Calculated properties

Al4 C4 Th1 (space group I4/m); r²SCAN; highest zone-centre line's slope with pressure: 5.69 cm⁻¹ per GPa; highest zone-centre line's Grüneisen parameter: 1.21; highest Raman-active line's slope with pressure: 5.69 cm⁻¹ per GPa; least Grüneisen parameter of a zone-centre line above 50 cm⁻¹: 0.42; bulk modulus under hydrostatic pressure: 172 GPa; highest vibration at Γ, without the longitudinal shift: 811 cm⁻¹